Simulation summary

Compound, Symmetry, Case, Functional, Remark, Result
La4Pd4Zn3Sn intermetallic, "Pm, monoclinic", -, hybrid DFT (HSE06), -, volume 22 Å³/atom
CoPt3 intermetallic, "Pm-3m, cubic", "Mg dopant on a Pt site (Mg(Pt)), 1 in 24", hybrid DFT (HSE06), doubtful, net spin moment of the cell 22.98 μB
Zr2Zn3 intermetallic, "Fdd2, orthorhombic", "(100)-oriented surface, 9.3 Å film", HSE12s, -, density of states within about 0.2 eV of the Fermi level 0.978 states/eV per atom
Li4V4Os4SnPb3, P-43m, -, DFT (r2SCAN), -, volume 15 Å³/atom
Au5Cu intermetallic, -, "film, in (010) orientation,, about 8 Å thick ({11-20} on the underlying hexagonal axes), with Pd for the outermost Au", hybrid DFT (HSE06), -, density of states within about 0.2 eV of the Fermi level 0.274 states/eV per atom
Ba2SrAg2 intermetallic, "P4/mbm, tetragonal", "neutral Ag vacancy (V(Ag)), 30-atom cell", DFT (r2SCAN), -, largest shift of a host atom 0.137 Å
TaPd2Cu intermetallic, "P4/mmm, tetragonal", "(110)-oriented surface, 4.0 Å film", DFT (PBEsol), -, density of states within about 0.2 eV of the Fermi level 0.957 states/eV per atom
AsCa2Cu2Sb, "P-6m2, hexagonal", -, optB88-vdW, "doubtful: the average over energy may be far from the value at the Fermi level itself, and can even change the other way", density of states within about 0.4 eV of the Fermi level 0.248 states/eV per atom